formula	system	theory	remark	result
a-Al2O3 on a-InGaZnO4	O atom (bonded to 2 Ga at 1.78 to 1.93 Å and 1 Al at 1.92 Å; 2.7 Å from the defect's centre; 0.7 Å into the amorphous InGaZnO4 from the interface) at an O vacancy with added F (charge +1; 2.3 Å into the amorphous InGaZnO4 from the interface) in a stack	PBEsol ΔSCF on HSE06 geometries	atoms' shifts narrowly missed their lab check; one small model of the interface	O 1s BE shift (reference: mean peak position inside the amorphous InGaZnO4, defect absent) 0.58 eV; initial-state part of ΔEB(O 1s) w.r.t. the mean EB of interior sites in amorphous InGaZnO4 with the defect absent -0.12 eV; final-state relaxation component of the oxygen 1s photoemission shift from the average line inside the amorphous InGaZnO4 before the defect is introduced 0.70 eV
OH-terminated amorphous HfO2 (6.7 OH nm⁻²)	O atom (in ClMoO2; bonded to Mo, and to Hf of the surface) of the adsorbed product of the step O-H* + MoO2Cl2 → O-MoO2Cl* + HCl, coverage 0.84 per nm²	r2SCAN ΔSCF on r2SCAN+rVV10 geometries	not checked against measurements; one small patch, and a learned potential made the glass; the product may have lower forms	ΔBE(O 1s) vs. O bonded to Mo in MoO2Cl2(g) -3.38 eV; O 1s XPS shift due to initial-state effects, relative to Mo-bound O in MoO2Cl2 vapor -2.15 eV; screening contribution to the O 1s binding energy shift with respect to O bound to Mo in gaseous MoO2Cl2 -1.23 eV
amorphous Al2O3 with 7.2 OH per nm²	O atom (bonded to C, and to Al of the surface) of intact adsorbed CoCp(CO)2, coverage 0.90 per nm²	PBEsol ΔSCF on r2SCAN+rVV10 geometries	not checked against measurements; one small patch, and a learned potential made the glass; the surface is metastable, as it has a lower form	core-level O 1s binding-energy shift (relative to O bonded to C in gaseous CoCp(CO)2) 0.11 eV
amorphous indium zinc oxide with an atomic In:Zn ratio of 1:1	hydroxyl's O at interstitial H (charge +1)	LAK ΔSCF on r2SCAN geometries	a learned potential made the glass; without the cell's charged background, about 0.2 eV higher per unit of positive charge; some sites aren't minima in HSE06; most sites include a lasting rearrangement of the glass	average O 1s binding energy shift of the 3 O atoms coordinated by 3 Zn, with respect to the O average in the defect-free film 1.44 eV
α-cristobalite SiO2(101) with 4.9 Q³ silanols/nm²	O atom (in C2H8AlHfO3; bonded to Al and Hf; accepting an H bond from O) of the adsorbed product of the step Hf-O-H* + AlMe3 → Hf-O-AlMe2* + CH4 (earlier: HfCl4 binds at O-H and loses Cl as HCl, then H2O replaces the grafted group's Cl with OH, releasing HCl (three times)), coverage 0.61 per nm²	HSE06 ΔSCF on r2SCAN+rVV10 geometries	not checked against measurements; the product may have lower forms	shift in O 1s core ionisation energy relative to oxygen attached to 2 H in H2O gas -3.91 eV
TiN(001)/a-Al2O3/TiN(001) (+5.2 O/nm²)	O atom (bonded to 2 Al at 1.83 to 1.89 Å and 1 La at 2.39 Å; bonded to the added La; 4.2 Å into the amorphous Al2O3 from the electrode's outer plane) at La on Al's site (3.6 Å into the amorphous Al2O3 from the electrode's outer plane) in a stack	LAK ΔSCF on r2SCAN geometries	atoms' shifts narrowly missed their lab check; one small model of the interface; the stack has a lower, rebuilt form; includes a wider rearrangement of the stack; atoms move off their sites	O 1s BE shift vs. the same atom without the defect -0.22 eV
cation-terminated In0.5Ga0.5As(001) capped with Al2O3	O atom (bonded to 3 Al at 1.75 to 1.98 Å; 2.6 Å from the defect's centre; 5.8 Å into the amorphous Al2O3 from the interface) at an O vacancy (charge 0; 4.5 Å into the amorphous Al2O3 from the interface) in a stack	r2SCAN ΔSCF on HSE06 geometries	atoms' shifts narrowly missed their lab check; one small model of the interface; the alloy is an ordered stand-in	O 1s BE shift vs. the same atom without the defect -0.34 eV
o-phase Hf0.5Zr0.5O2(100) on an amorphous SiO2 layer	O atom (bonded to 2 Hf at 2.02 to 2.37 Å and 1 Zr at 2.05 Å; 4.2 Å from the defect's centre; 2.9 Å into the orthorhombic Hf0.5Zr0.5O2 from the interface) at interstitial H (charge -1; 4.1 Å into the orthorhombic Hf0.5Zr0.5O2 from the interface) in a stack	HSE06 ΔSCF	atoms' shifts narrowly missed their lab check; one small model of the interface; the alloy is an ordered stand-in	core-level O 1s binding-energy shift (relative to the mean line inside the orthorhombic Hf0.5Zr0.5O2 without the defect) -0.73 eV
InGaZnO4 (amorphous, quench rate = 270 K/ps)	O atom (neighbours Zn at 1.97 Å (which has 4 O), In at 2.07 Å (5 O), Zn at 2.07 Å (4 O), In at 2.20 Å (5 O)), defect-free, quenched sample 5	LAK ΔSCF on r2SCAN geometries	not checked against measurements; a learned potential made the glass	O 1s core-level shift (CLS) from the mean O binding energy in the pristine film 0.52 eV
amorphous indium gallium zinc oxide with an atomic ratio of In:Ga:Zn = 2:2:1	O atom (of a hydroxyl; neighbours Ga at 1.90 Å (which has 4 O), In at 2.26 Å (5 O); H at 0.975 Å; 0.97 Å from the defect) at interstitial H (charge -1; as a hydroxyl; nearest metals Ga at 2.3 Å, Ga at 2.8 Å, In at 2.9 Å, Zn at 2.9 Å and In at 3.3 Å)	HSE06 ΔSCF on r2SCAN geometries	a learned potential made the glass; metals trap two of the electrons, and in HSE06 such forms are almost never as stable as charge +1; includes a lasting rearrangement of the glass; without the cell's charged background, about 0.2 eV higher per unit of positive charge	O 1s core-level shift (CLS) from the mean O binding energy in the pristine film 0.96 eV
Al2O3-on-silicon system with (001) substrate orientation	O atom (bonded to 4 Al at 1.82 to 2.29 Å; 5.4 Å into the amorphous Al2O3 from the interface) in a stack	PBEsol ΔSCF on HSE06 geometries	atoms' shifts narrowly missed their lab check; one small model of the interface	O 1s CLS vs. mean BE inside a-Al2O3 0.47 eV; initial-state ΔBE(O 1s) vs. mean line in the a-Al2O3 interior 0.55 eV; final-state contribution to the O 1s core-level shift relative to the mean line inside the amorphous Al2O3 -0.08 eV
SiO2/Si0.75Ge0.25(110) system with the in-plane lattice parameter fixed to that of Si	O atom (bonded to 1 H at 0.99 Å and 2 Si at 1.74 to 1.88 Å; bonded to the added H; 1.1 Å into the amorphous SiO2 from the interface) at interstitial H (charge +1; 1.3 Å into the amorphous SiO2 from the interface) in a stack	PBEsol ΔSCF on HSE06 geometries	atoms' shifts narrowly missed their lab check; one small model of the interface	O 1s BE shift (reference: mean peak position inside the amorphous SiO2, defect absent) 1.77 eV; initial-state part of ΔEB(O 1s) w.r.t. the mean EB of interior sites in amorphous SiO2 with the defect absent 2.76 eV; final-state relaxation component of the oxygen 1s photoemission shift from the average line inside the amorphous SiO2 before the defect is introduced -0.99 eV